one-shot HSE06 on r²SCAN+rVV10 orbitals and geometries gives a free-standing (011) film of 8 cation layers cut from polar orthorhombic (Pca21) Hf0.5Zr0.5O2 (polar axis c, Hf and Zr in alternate planes, with 2 × (OH⁻ added on the positive face and H⁺ added on the negative face) per 37 Å² cell) (remark: not checked against measurements; sensitive to the arrangement of H; the k-mesh can miss a band edge) a bulk-referenced electron affinity (positive polarization face) of 1.07 eV and an electron affinity E$_{vac}$ − E$_C$ (bulk E$_C$, surface with negative bound polarization charge) of 0.22 eV.
one-shot HSE06 on r²SCAN+rVV10 orbitals and geometries gives a wurtzite ZnO (11-20) slab model (space group P63mc, 11 cation layers, no substrate) (clean slab) (remark: not checked against measurements; the k-mesh can miss a band edge) an EA (bulk band edge, mean of both faces) of 4.74 eV.
r²SCAN+rVV10 gives Pmn21-HfO$_2$ (polar orthorhombic) as a freestanding (100) slab 8 cation layers thick (Miller indices referred to a 3.4 × 5.1 × 3.8 Å cell, clean surface) (remark: not checked against measurements; the k-mesh can miss a band edge) an EA (bulk band edge, mean of both faces) of 1.47 eV.
r²SCAN+rVV10 gives a free-standing (001) nanosheet of β-Ga$_2$O$_3$ (C2/m) containing 6 layers of cations (indexing cell 12.2 × 3.0 × 5.8 Å, surface cell 2×1, HF coverage per face: 2 per 37 Å²) (remark: not checked against measurements; sensitive to the arrangement of H; the k-mesh can miss a band edge) an EA (bulk band edge, mean of both faces) of 5.61 eV.
r²SCAN+rVV10 predicts that a self-supporting (101)-cut sheet of tetragonal anatase (I41/amd) TiO$_2$ made up of 4 layers of cations (2×1 slab, coverage of 1 H$_2$O per 39 Å² on each face) (remark: not checked against measurements; sensitive to the arrangement of H; the k-mesh can miss a band edge) has an EA (bulk band edge, mean of both faces) of 4.65 eV.
r²SCAN+rVV10 predicts that a free-standing ZrO$_2$ slab (parent phase: polar orthorhombic Pca21, orientation: (010), cation layers: 6) (polar axis: c, adsorbed HCl: 1 per face, cell area: 27 Å²) (remark: not checked against measurements; sensitive to the arrangement of H; the k-mesh can miss a band edge) has an EA (bulk band edge, mean of both faces) of 3.90 eV.
one-shot HSE06 on r²SCAN+rVV10 orbitals and geometries gives a free-standing (01-11) film of 6 cation layers cut from hexagonal (P-3m1) La2O3 (indexing cell 3.9 × 3.9 × 6.1 Å, surface cell 2×1, HCl coverage per face: 3 per 55 Å²) (remark: not checked against measurements; sensitive to the arrangement of H; the k-mesh can miss a band edge) an electron affinity from the bulk band edge for the surface with the higher vacuum level of 2.73 eV and a bulk-referenced electron affinity (lower-vacuum-level side) of 2.68 eV.
one-shot HSE06 on r²SCAN+rVV10 orbitals and geometries gives a free-standing (110) film of 3 cation layers cut from zinc blende (F-43m) AlN (Miller indices referred to a 4.4 × 4.4 × 4.4 Å cell, clean surface) (remark: not checked against measurements; the k-mesh can miss a band edge) an EA (bulk band edge, mean of both faces) of 2.39 eV.